Simulation summary

According to PBEsol, Fe₅Ti (#216) (at 5 gigapascals) has an average volume per atom of 11.5 Å^3/atom.
According to PET-MAD-S 1.6+D3(BJ) (machine-learned potential), K6Au2IBr3 (C2) has a ΔEf of -1.45 eV per atom.
At the HSE06 level, CuNa₂RbO₂ (#139) (lattice fixed to that of CsNa₂CuO₂) shows a computed band gap of 3.21 eV.
At the PBEsol level, In₂GeI₄ (#12) shows a transverse sound velocity vt of the polycrystalline aggregate of 1.159 km s⁻¹ and an elastic Debye temperature θD of 117.1 K.
At the r2SCAN+rVV10 level, Tl₃Ca₃SeS₂Cl₃ (#8) (+2% [100] uniaxial strain, lateral dimensions fixed) (remark: without LO-TO splitting) shows an ω_max(Γ) of 249 1/cm.
At the OFR2 level, Mg4Hg3O7 (I4/mmm) shows a near-Fermi-level density of states (DOS, window half-width ≈ 0.4 eV) of 0.083 states/eV per atom.
According to PBEsol, IrMo (#38) has a near-Fermi-level density of states (DOS, window half-width ≈ 0.2 eV) of 0.745 states/eV per atom.
At the HSE12s level, NiLa₂P₂ (#139) shows a computed band gap of 0.00 eV.
At the MS0 level, Mn₄HgS₂Te₃ (#160) (lattice fixed to that of HgZn₄S₂Te₃) shows a near-Fermi-level density of states (DOS, window half-width ≈ 0.2 eV) of 0.237 states/eV per atom, a spin polarisation near the Fermi level of -71.87 % and a maximum site-projected spin moment of 4.498 μB.
At the PET-OMat-S (machine-learned potential) level, MoV2N (C2/m) shows a ΔEf of -0.60 eV per atom.
At the HSE06 level, HgPbSSe (P63mc) shows a ΔEf of -0.30 eV per atom.
According to revM11, ZnMg₅O₆ (#164) (ε_biax = +1.5% in the (0001) plane) has a computed minimum vertical band gap of 11.32 eV.
At the PET-MAD-S 1.6 (machine-learned potential) level, CaSr5As4 (P-3m1) (remark: without LO-TO splitting) shows an ω_max(Γ) of 176 1/cm.
At the WC level, PbO₂ (#141) ((100) plane strained biaxially by +3%, remaining dimensions unchanged) shows a near-Fermi-level density of states (DOS, window half-width ≈ 0.2 eV) of 0.736 states/eV per atom.
At the HSE06 level, AlInBP₃ (#8) shows a computed minimum vertical band gap of 1.456 eV.
At the rVV10 level, SeOF₂ (#1) (at 3 gigapascals) shows a computed minimum vertical band gap of 3.889 eV.
According to PET-OMat-S (machine-learned potential), Al₂NiMo (#99) (remark: without LO-TO splitting) has an ω_max(Γ) of 299 1/cm.
At the AM05 level, InSbO₃ (#160) (at 4.5 gigapascals) shows a computed minimum vertical band gap of 3.704 eV.
At the PBEsol level, AuRb₄Br₃ (#65) (remark: doubtful) shows a me* of 0.59 m_0.
According to revTPSS, GaIrHfMg (#216) has a near-Fermi-level density of states (DOS, window half-width ≈ 0.2 eV) of 0.410 states/eV per atom and a mean Fermi velocity ⟨vF⟩ of 4.535 10⁵ m/s.
At the MACE-MPA-0 (machine-learned potential) level, GaGeAs (R-3m) shows a G_VRH of 27.54 GPa, a VRH Young's modulus of 71.78 GPa, an elastic tensor component C11 of 98.10 GPa, an elastic tensor component C12 of 41.14 GPa, an elastic tensor component C13 of 35.02 GPa and an elastic tensor component C33 of 131.6 GPa.
At the HSE06 level, CdCs₂SeS (#46) shows an average bond length from Se to its 2 closest atoms of 2.705 Å.
According to r2SCAN, PtNb₂ (#140) (ε_biax = -1.6% in the (001) plane) has a lattice parameter along the a axis of 6.289 Å, a lattice parameter c of 5.258 Å, a crystallographic density Dx of 12.16 g/cm^3, an average nearest-neighbor distance of 2.676 Å, a smallest first-neighbour distance of niobium of 2.700 Å and a distance from Nb to its farthest first-shell neighbor of 2.727 Å.
At the HSE06 level, Au₂AsPO₈ (#5) (uniaxially strained by +2.4% along [010]) shows a computed minimum vertical band gap of 3.606 eV.